compound, symmetry, case, theory, remark, result
TiSi (titanium monosilicide), Pnma, "Al impurity, chemical potentials bounded by the elemental phases or spontaneous vacancy formation, competing compounds not considered", DFT-r2SCAN, not checked against measurements, "equilibrium E_a for interstitial diffusion from the ground-state site, Ti-rich 7.28 eV; equilibrium E_a for interstitial diffusion from the ground-state site, Si-rich 5.67 eV"
magnesium substituting for gallium at the 180-degree domain wall on (112̄0) in wurtzite GaN, -, "(11-20) armchair IDB, defect in the -1 charge state, 114 Å² of wall per defect, wall constrained to stay flat while moving", PBEsol on r2SCAN+rVV10 geometries, "not checked against measurements; uncorrected for its images' field, which can attract the wall", "domain-wall step barrier through the defect, easier direction 2.103 eV; energy barrier for the domain wall to step through the defect in the harder direction 2.103 eV; overall activation energy for the domain wall to cross the defect, easier direction 2.215 eV; highest overall energy barrier for domain-wall motion past the defect in the harder direction 2.215 eV"
Al(CH3) adsorbed on Al-terminated Al3Ti(110) precovered with 5.7 Al(CH3) per nm², -, 1.4 nm² cell, RPBE//rev-vdW-DF2, the same calculation in rev-vdW-DF2 missed its lab check on clean surfaces; the layer has a lower arrangement that the search missed; the search may have missed a lower arrangement of the layer, "ΔE_f (vs. Al(s), CH₄(g), H₂(g)) 0.84 eV; adsorption energy relative to that on the clean surface (positive = destabilized) 0.59 eV"
amorphous InGaZnO4, -, "reaction Ga-O + H2O → Ga-OH + H-O of one molecule with one Ga-O bond, at one 1.87 Å bond picked as typical, with the attacked Ga bonded to 5 O, and the leaving O to 1 Ga, 2 Zn and 1 In at angles of 103°, 106° and 131° to the bond", PBE0-D3(BJ) on r2SCAN+rVV10 geometries, the same calculation in r2SCAN+rVV10 missed its lab check on reaction energies; a learned potential made the glass; other bonds change too; the search is unsure in glasses with a metal; the attacked bond doesn't fully break, "reaction energy ΔE referenced to the isolated molecule and the bare glass, negative if favorable 0.14 eV"
2H-aluminum nitride, -, "Zn-Zn pair (Zn_{Al}–Zn_{Al}), charge -1, spin 1/2, about Cs symmetry, nucleus: N with 3 Al at 1.85 to 1.87 Å and 1 Zn at 2.04 Å, 3.12 Å from the atom with the most spin", DFT-HSE06, -, net p-electron spin within the atom's projector augmented-wave sphere 0.085 electrons
free-standing (010) slab of polar orthorhombic (Pca21) ZrO₂ with 6 cation layers, -, "polar axis c, 2×1 cell, bare, doped with 1 La for Zr and 1 interstitial H per 54 Å² cell, dopants in the middle layers", one-shot HSE06 on r2SCAN+rVV10 orbitals and geometries, not checked against measurements; the doped film is only metastable, "solution energy E_sol referenced to h-La₂O₃, H₂O and m-ZrO₂ -0.238 eV per La"
gaseous Cr(C13H15)2 (C13H15 has SMILES CC(C)(C)[c-]1ccc2ccccc21), -, "of the crystal in space group P21/c, Z = 2 (primitive cell)", rev-vdW-DF2, -, molecular dipole moment 0.00 D; lowest vibrational frequency in the harmonic approximation 18 1/cm; average Cr–C bond length 2.298 Å
OsSi (osmium monosilicide), Pm3̄m, "freestanding 0.73-nm-thick (100)-oriented thin film, thickness 5 atomic layers, two Si-terminated surfaces, T = 300 K, I ∥ [011]", DFT-r2SCAN, "not checked against measurements; a lower magnetic state may have been missed; magnetic here, unlike the bulk, perhaps spuriously; functionals differ widely on its moments; another spin state competes", ballistic conductance per width G/W at -0.2 eV relative to the Fermi level 5.10 G₀/nm; ballistic conductance per width G/W at -0.1 eV relative to the Fermi level 4.66 G₀/nm; ballistic conductance per width G/W at +0.1 eV relative to the Fermi level 5.21 G₀/nm; ballistic conductance per width G/W at +0.2 eV relative to the Fermi level 6.25 G₀/nm
hexagonal boron nitride, -, "O-O pair (O_{N}–O_{N}), at the measured lattice, charge +1, spin 1/2, about Cs symmetry, nucleus: N with 3 B at 1.45 Å, 3.88 Å from the atom with the most spin, mean of 2 alike", r2SCAN on HSE06 geometries, -, ¹⁴N NQCC -0.06 MHz; N↑ − N↓ in the atom's Voronoi cell 0.003 electrons
a-In–Ga–Zn–O with cation ratio In:Ga:Zn = 2:3:1, -, "O atom (bonded to 2 In and 1 Ga at 1.93 to 2.08 Å), defect-free, melt-quenched sample 8", HSE06 on r2SCAN geometries, such values missed their lab check; a learned potential made the glass, nuclear quadrupole coupling constant C_Q of ¹⁷O -5.09 MHz
zincblende boron phosphide, -, "Cr on the B site, defect charge -1, concentration 1e20 cm⁻³, carrier-phonon scattering not included", PBEsol (partly with r2SCAN force constants) + T-matrix and Boltzmann transport, "the same calculation in r2SCAN missed its lab check on dopants that give free carriers; from a small supercell, whose images affect the defect strongly", 300 K lattice thermal conductivity with phonon MFPs boundary-limited to 20 nm 25.0 W m-1 K-1; 300 K lattice thermal conductivity with phonon MFPs boundary-limited to 100 nm 52.8 W m-1 K-1; 300 K lattice thermal conductivity with phonon MFPs boundary-limited to 1000 nm 90.0 W m-1 K-1
CoSi, P213, "P trapped at a vacancy of Si, P next to 7 Co and 6 Si, including the vacancy's formation, P taken from P2 gas, removed Si referred to the pure element", r2SCAN+rVV10 on rescaled r2SCAN geometries, not checked against measurements, solution energy E_sol excluding zero-point energy -0.62 eV; E_sol incl. r2SCAN ZPE -0.59 eV
reorganized amorphous Si₃N₄ network with fluorine and NH present, -, "one impact of a neutral 25 eV Br atom, normal incidence, aim point 0.1 Å from the highest-lying Si, line–atom distances 0.69 Å (F, 0.6 Å above top) and 0.10 Å (Si, 0.8 Å below top), 0 K slab", r2SCAN molecular dynamics, "not checked against measurements; one trajectory, not a mean; a learned potential made the glass", "relaxed depth of the Br that stays below the host's highest atom, negative above it -0.9 Å; N_broken, slab bonds still broken between remaining atoms after relaxing 4; number of new bonds in the slab between the atoms that remain, after relaxing 3"
[LaBr(H₂O)₇]²⁺ complex in water, -, "square-antiprismatic geometry, singlet state", B3LYP-D4/C-PCM with no outer waters, -, d(La–Br) 3.122 Å; d_min(La–OH2) 2.612 Å; largest La–O_w bond distance 2.642 Å
a free-standing (011) film of 8 cation layers cut from polar orthorhombic (Pca21) HfO2, -, "polar axis c, 1×2 cell, with 3 × (OH⁻ added on the positive face and H⁺ added on the negative face) per 74 Å² cell", r2SCAN+rVV10, not checked against measurements; includes the effect of the field from its faces' net charge; it may have no barrier to the lower form; only metastable, ΔE above the lowest-energy configuration found for the same film 17 meV per cation
monoclinic zirconia, -, "Se on the O site, 3-coordinate O site, mean O–Zr bond length 2.09 Å, spin-only moments 1 μB (charge +1) and 0 μB (charge 0)", DD-r2SCAN, "it has rearranged away from the named sites; one charge is never the lowest (negative U); such barriers missed their lab check, and real ones can be far lower", Marcus activation energy for electron capture by the defect in charge state +1 1.42 eV
antiferrodistortive strontium titanate, -, "Mn on the Ti site, -1 charge state, S = 2, near-C1 symmetry", PBEsol on HSE06 geometries, some of the distortion may be the host's own, summed spin population Σρ(Mn) 3.44 electrons; summed spin population Σρ(O) 0.35 electrons; summed spin population Σρ(Sr) 0.01 electrons; summed spin population Σρ(Ti) 0.20 electrons
a-In–Ga–Zn–O with cation ratio In:Ga:Zn = 5:1:3, -, "In atom (bonded to 6 O; 3.97 Å from the defect) at an O vacancy holding two H (charge +2; as one H on metal and a hydroxyl; the missing O was bonded to 2 In and 2 Zn; nearest metals In at 1.9 Å, Zn at 2.1 Å, Zn at 2.2 Å, In at 2.6 Å and Zn at 3.7 Å)", DFT-r2SCAN, "such values missed their lab check, which had only other elements; a learned potential made the glass", C_Q (e²qQ/h) of ¹¹⁵In 178 MHz; quadrupole asymmetry parameter η 0.41
Ge-H bond cleavage in Ge(GeH₃)(SiH₃)₂-H (SiGe cluster model) by aqueous OH⁻, -, "microsolvated by 3 additional H2O, c(etchant) = 1 mol/L, direct path without an adduct", ωB97M-V/SMD//B3LYP-D4, this method missed its lab check; ωB97M-V's barriers for Ge and SiGe are far above those from measured etch rates, activation free energy at 25 °C (largest rise from the reactants or any earlier minimum) 133.9 kJ mol⁻¹; log10 of the per-bond transition state theory rate in s⁻¹ at 25 °C in 1 M etchant -10.7; base-10 logarithm of the second-order rate constant per bond in L/(mol·s) from the Eyring equation at 25 °C and infinite dilution -10.7
amorphous In-Zn oxide (In:Zn = 5:1), -, "O atom (bonded to 2 In and 2 Zn; 2.93 Å from the defect) at an O vacancy holding two H (charge 0; as two H on metals; the missing O was bonded to 3 In; nearest metals In at 2.0 Å, In at 2.3 Å, In at 2.5 Å, Zn at 2.9 Å and In at 3.4 Å)", DFT-r2SCAN, such values missed their lab check; a learned potential made the glass, nuclear quadrupole coupling constant C_Q of ¹⁷O -0.94 MHz; quadrupole asymmetry parameter η 0.71
GeTe (germanium telluride), R3m, "polar rhombohedral, tensile loading along [21̄1̄3] with the other five stress components relaxed", DFT-r2SCAN, -, elastic strain energy per atom under a tensile strain of 10% 15.3 meV atom⁻¹; elastic strain energy per atom under a tensile strain of 11.2% 18.0 meV atom⁻¹; elastic strain energy per atom under a tensile strain of 12.5% 20.9 meV atom⁻¹; elastic strain energy per atom under a tensile strain of 15% 26.4 meV atom⁻¹
homogeneous gas-phase protolytic reaction between InClI₂ and HI producing InI₃ and HCl, -, -, ωB97M-V//ωB97X-D3(BJ), this method missed its lab check on activation energies, activation enthalpy at 298 K relative to the separated reactants on the singlet surface -8.6 kJ mol⁻¹
CH₃CH₂CH₂ on Rh(100), -, -, optB88-vdW//rev-vdW-DF2, the same calculation in rev-vdW-DF2 missed its lab check, formation energy referenced to gas-phase CH₄ and H₂ 1.37 eV
amorphous In-Ga-O with In:Ga = 1:1, -, "In atom (bonded to 5 O; 3.74 Å from the defect) at an O vacancy (charge +2; the missing O was bonded to 2 In and 1 Ga; nearest metals In at 2.3 Å, In at 2.4 Å, Ga at 3.3 Å, In at 3.4 Å and In at 3.6 Å)", DFT-r2SCAN, "not checked against measurements; a learned potential made the glass; without the cell's charged background, about 0.2 eV higher per unit of positive charge; with the core hole its sign may differ", initial-state In 1s binding energy relative to the average for indium in the defect-free film -0.21 eV; initial-state indium 1s core-electron binding energy minus that of the same atom without the defect -0.10 eV